Computed values

We ran rev-vdW-DF2 on SiHCl₃(ads) → SiCl₃(ads) + H(ads) on C54 TiSi₂(111) (Si termination, C₆H₆ precoverage 1.7 nm⁻²) (surface cell area 1.82 nm²) (remark: this method missed its lab check on clean surfaces' barriers; any barrier to entering the layer is left out; no saddle, as the path falls straight to the products; the top lies below the separated reactants or products) and found that its maximum energy along the proposed reaction path, relative to the gas-phase reactant is -0.53 eV.
When gaseous Sc(OH) (name: hydroxoscandium) is calculated with binary-encounter-Bethe (BEB) theory on G0W0 levels//ωB97X-D3(BJ) (remark: not checked against measurements; spin-contaminated), the maximum of the total ionization cross section σ_ion(E) for electron collisions is 7.40 Å² and the electron kinetic energy at the ionisation cross-section peak (E_peak) is 60 eV.
We ran r2SCAN on HSE06 geometries on a C–W defect pair (C_O–W_Hf) in monoclinic hafnia (charge -2, spin 1, on the O site with 4 Hf at a mean 2.20 Å, about C1 symmetry, nucleus: Hf with 7 O at 2.03 to 2.27 Å, 3.92 Å from the atom with the most spin) and found that its site spin magnetisation (Voronoi-cell integration) is 0.010 electrons.
When the band of the O-H stretch of OH bonded to Hf (the 2nd highest in wavenumber of 3 such; one mode per cell) at the reacting site after the step O-HfCl(OH)2* + H2O → O-Hf(OH)3* + HCl (earlier: HfCl4 binds at O-H and loses Cl as HCl, then H2O replaces the grafted group's Cl with OH, releasing HCl (twice)) on SiO₂(101) (α-cristobalite, 4.9 single silanols/nm²) (cell area 1.6 nm²) is calculated with DFT (PBEsol) (remark: not checked against measurements; the product may have lower forms; rough, from few k-points), the absolute IR intensity A per cell (E ∥ surface, both directions summed) is 140 km/mol.
We ran r2SCAN+rVV10 on Hf₀.₂₅Zr₀.₇₅O₂:Mg (Pca2₁, 3.12% cation-site substitution, 1.56% of O sites vacant for charge balance) (stress-free, Zr₂₄Hf₇MgO₆₃ SQS supercell, one configuration) and found that its mean net Bader charge of Mg is 1.77 e, its mean net Bader charge of Zr is 2.69 e, its mean net Bader charge of Hf is 2.73 e and its mean net Bader charge of O is -1.36 e.
We ran rev-vdW-DF2 on SiH₂Cl₂/Si-terminated TaSi₂(10-12) with an F precoverage of 15.7 nm⁻² (surface cell area 1.53 nm²) (remark: this method missed its lab check on clean surfaces; the surface itself rearranges; the layer rearranges into a lower form than its reference; it may split as it lands; the search may have missed a lower arrangement of the layer; may include a further rebuilding of the surface) and found that its adsorbate binding energy (negative = attractive) is -0.34 eV.
We ran ωB97X-D3(BJ) on the transition state of the gas-phase oxidative addition Ru(acac)2(CO) + HI → RuH(acac)2I(CO) (singlet path, step 1 of 2; acac: acetylacetonate) and found that its interatomic distance R(I-H) for the bond cleaved during the reaction is 1.64 Å, its I-H MBO (bond broken on reaction) is 0.83, its d(Ru–I) for the bond formed by the reaction is 2.82 Å, its MBO(Ru–I) for the bond formed during the reaction is 0.52, its d(Ru–H) for the bond formed by the reaction is 2.21 Å and its MBO(Ru–H) for the bond formed during the reaction is 0.09.
When S at a vacancy trap on the W sublattice of WN (tungsten mononitride) (space group No. 221) is calculated with r2SCAN meta-GGA (remark: not checked against measurements; the lowest interstitial has a host atom off its site, which may take a high barrier to reach; in the undisturbed crystal it would dissolve less, bind to vacancies more strongly and perhaps move faster), the base-10 logarithm of the number of vacancies per host atom needed to bind half of the sulfur atoms at 100 °C is -48.9, the base-10 logarithm of the number of vacancies per host atom needed to bind half of the sulfur atoms at 400 °C is -27.4 and the base-10 logarithm of the number of vacancies per host atom needed to bind half of the sulfur atoms at 800 °C is -17.4.
We ran LAK on r2SCAN geometries on an O atom (bonded to 4 In at 2.12 to 2.24 Å) in amorphous In-Zn oxide (In:Zn = 5:1) (defect-free, quenched sample 6) (remark: such values missed their lab check; a learned potential made the glass) and found that its oxygen-17 quadrupolar coupling C_Q is -2.02 MHz.
We ran optB86b-vdW on a bilayer of PtSSe (Se-Pt-S from the bottom) on SnS2 in AbC BaC stacking (sites lettered from the bottom, anions in capitals, strained to a common lattice) (remark: not checked against measurements) and found that its computed bandgap is 0.26 eV.
We ran PBEsol on r2SCAN geometries on phosphorus in place of an ruthenium atom in amorphous Ru₇₂B₂₈ (average over sites) (remark: not checked against measurements; a learned potential made the glass; some hops differ from the host atom's; sites were chosen for an easy hop of the host's atom) and found that its vacancy binding energy, E_b, with a neighbouring Ru vacancy (positive if attractive) is 0.36 eV.
We ran DFT-LDA on NaCl-type SrO with 8 Ba substituted for Sr per 16 formula units (single quasirandom atomic arrangement, relaxed to σ_ij = 0) (remark: not checked against measurements) and found that its energy difference from 0.5 B1 SrO + 0.5 B1 BaO is 57.5 meV per formula unit.
We ran DD-r2SCAN on a Ti–vacancy defect pair (Ti_Si–v_Si) in 4H-silicon carbide (space group No. 186) (Si_h–Si_k site pair, M(q = -1) = 3 μ_B, M(q = -2) = 2 μ_B) (remark: the same atoms are lower as another defect; the spin is unsure) and found that its ΔQ in the one-dimensional configuration coordinate diagram (-1/-2) is 1.01 amu^½ Å and its maximum atomic displacement between charge states -1 and -2 is 0.09 Å.
We ran r2SCAN+rVV10 on the band of the bend of CH bonded to two C and two Mo (mixed with the bend of CH bonded to two C and Mo; the 4th highest in wavenumber of 5 such; 2 modes per cell) at the reacting site after the step C5H5* → C5H4* + H* (earlier: Cp is adsorbed alone) on bare molybdenum (110) substrate (cell area 1.1 nm²) (remark: such values missed their lab check in r2SCAN+rVV10; the product may have lower forms) and found that its intensity-weighted average harmonic wavenumber is 901 cm⁻¹.
When a Ga atom (with a share of the trapped electrons; neighbours O at 1.94, 1.97, 2.01 and 2.04 Å; nearest metal Ga at 2.52 Å; 1.43 Å from the defect) at an O vacancy (charge 0; the missing O was bonded to 3 Ga; nearest metals Ga at 1.4 Å, Ga at 1.7 Å, Ga at 2.3 Å, Ga at 3.3 Å and Ga at 3.4 Å) in non-crystalline Ga₂O₃ is calculated with LAK on r2SCAN geometries (remark: such values missed their lab check; a learned potential made the glass; includes a lasting rearrangement of the glass), the ⁷¹Ga quadrupole coupling constant (C_Q) is -18.4 MHz and the asymmetry parameter of the nuclear quadrupole interaction is 0.80.
When an Al-for-Ti substitution in anatase titanium dioxide (total magnetization (μB): 1 for q = 0, 0 for q = -1) is calculated with r2SCAN meta-GGA (remark: the same atoms are lower as another defect; such energies were too low in their lab check), the vertical emission energy for radiative capture of an electron by the defect in charge state 0 is 1.24 eV.